Calculated properties

H3PO4-assisted hydrolysis of the Si–N bond in the silicon nitride cluster model Si(NH2)3-NHSi(OH)3 in aqueous solution, 3 extra explicit H2O, [etchant] = 1 M, associative pathway | r2SCAN-D4/SMD//B3LYP-D4 (remark: this method missed its lab check) | Gibbs energy of the seventh intermediate relative to the separated reactants (adduct, 25 °C): -81.3 kJ/mol | Gibbs energy of the eighth transition state relative to the separated reactants (H transfer, 25 °C): -66.9 kJ/mol | Gibbs energy of the eighth intermediate relative to the separated reactants (adduct, 25 °C): -64.2 kJ/mol | Gibbs energy of the ninth transition state relative to the separated reactants (H transfer, 25 °C): -54.6 kJ/mol | Gibbs energy of the ninth intermediate relative to the separated reactants (adduct, 25 °C): -53.4 kJ/mol | Gibbs energy of the tenth transition state relative to the separated reactants (Si-N breaks, 25 °C): -33.1 kJ/mol
1.0×10²¹ cm⁻³ Ge-doped SiC (polytype 4H, P63mc, C-site dopant fraction 2.08%), periodic array of neutral dopants, site beside 4 Si (quasi-cubic), at the undoped r2SCAN lattice, site symmetry 3m | r2SCAN meta-GGA (remark: not checked against measurements; another form is close in energy, and other methods may prefer it) | lattice strain along c if the cell were freed: 0.575 % | lattice strain perpendicular to c if the cell were freed: 0.555 % | linear lattice strain per dopant density: 5.57 Å³ | calculated change in the band gap from the dopants' lattice strain alone: 0.000 eV
zinc-blende gallium(III) arsenide, P dopant on a Ga site, μ_tot(q = +2) = 0 μB, μ_tot(q = +1) = 1 μB | HSE06 hybrid DFT (remark: from an extrapolated curve; such barriers missed their lab check, and real ones can be far lower) | classical capture barrier from the configuration-coordinate curves (electron capture at charge +2): 0.34 eV
amorphous In-Ga oxide (In:Ga = 3:1), Ga atom (neighbours O at 1.84, 1.95, 1.96 and 1.98 Å; H at 1.76 Å; nearest metal In at 2.95 Å; 1.76 Å from the defect) at an O vacancy holding one H (charge +1; as H on metal; the missing O was bonded to 1 In and 2 Ga; nearest metals Ga at 2.1 Å, In at 2.3 Å, Ga at 2.7 Å, Ga at 3.3 Å and In at 3.5 Å) | LAK on r2SCAN geometries (remark: such values missed their lab check; a learned potential made the glass) | quadrupole coupling C_Q of ⁷¹Ga: 10.8 MHz | field-gradient asymmetry η: 0.36
reaction Co(iPr-amd)* → Co* + iPr-amd* on Co/Si-terminated CoSi(100), iPr-amd: N,N'-diisopropylacetamidinate | r2SCAN+rVV10//rev-vdW-DF2 (remark: the same calculation in rev-vdW-DF2 missed its lab check; the energy of spin polarization is rev-vdW-DF2's; may be too high, as its change with spin is borrowed; DFT didn't follow the whole path; the slab's lower magnetic state isn't used) | activation barrier from the adsorbed reactant: 1.65 eV
AlCl2(ads) → AlCl(ads) + Cl(ads) on Al-terminated RuAl(100) | rev-vdW-DF2 | Al-Cl distance in the transition state (breaking bond): 3.56 Å | magnitude of the transition state's imaginary frequency (rigid slab): 46 cm-1 | net Bader charge on the adsorbate in the transition state: -1.39 e | zero-point correction to the forward barrier: -0.03 eV
Sn_Si in CoSi2(111) (Si-terminated, top-plane site) | RPBE on rescaled rev-vdW-DF2 geometries (remark: the same calculation in rev-vdW-DF2 missed its lab check on pure metals; the thin clean slab is slightly more stable with its upper planes slid) | substitution energy (Sn taken from solid α-Sn, Si returned to solid Si): 0.01 eV | segregation energy (from the like site 6.1 Å deep, negative if this site is favored): -1.79 eV
AlMeCl2 adsorbed on bare Co(0001), coverage 1.19 per nm², reacted: split into AlCH3 (on Co) and 2 × Cl (on Co), 2 Al-Cl bonds opened | r2SCAN+rVV10 (remark: this method missed its lab check; counts from the monomer, though the vapour can be largely dimers) | reactive adsorption energy from the gas (negative if exothermic): -2.45 eV
gas-phase reaction La(iPrCp)3 + HF → La(iPrCp)2F + iPrCpH | ωB97M-V//PBE0-D3(BJ) (remark: not checked against measurements; the saddle lies below the separated products; the reactants first form a complex; the barrier from the reactants' complex may be much higher) | activation enthalpy at 298 K (one step, from separated reactants): -17.5 kJ/mol | Gibbs energy of activation at 298 K and 1 bar (one step, from separated reactants): 24 kJ/mol | Gibbs energy of activation at 500 K and 1 bar (one step, from separated reactants): 54 kJ/mol | Gibbs energy of activation at 700 K and 1 bar (one step, from separated reactants): 84 kJ/mol
disilicon dinitride oxide (Si2N2O) (Cmc21, no. 36), F–O defect pair (F_O–O_N), ground-state structure at each charge state q | HSE06 hybrid DFT (remark: not checked against measurements) | relaxation volume (charge 0): -3.1 Å³ | slope of the formation energy with tensile biaxial strain in the (001) plane (charge 0): 87 meV/% | slope of the formation energy with tensile strain under uniaxial stress along [100] (charge 0): 118 meV/%
the gas-phase abstraction Zn(C2H5)2 + CH3 → Zn(CH3CH)(C2H5) + CH4 | transition-state theory with Eckart tunneling on PBE0-D3(BJ)//ωB97X-D3(BJ) | log10 of the rate constant in cm³ molecule⁻¹ s⁻¹ (100 °C, high-pressure limit): -16.0 | log10 of the rate constant in cm³ molecule⁻¹ s⁻¹ (200 °C, high-pressure limit): -15.4 | log10 of the rate constant in cm³ molecule⁻¹ s⁻¹ (300 °C, high-pressure limit): -14.9 | log10 of the rate constant in cm³ molecule⁻¹ s⁻¹ (400 °C, high-pressure limit): -14.6
oxygen vacancy with incorporated hydrogen near the interface between amorphous HfO2 and the amorphous InGaZnO4 beneath it, 1.1 Å into the a-HfO2 from interface 1 | HSE06 hybrid DFT (remark: one site in one model; the passivant doesn't stay bonded at the defect) | net spin moment (charge state +3): 0.00 μB | length of the H atom's shortest bond, to O (charge state +3): 0.999 Å | intrinsic atomic orbital (IAO) charge of the H atom (charge state +3): 0.37 e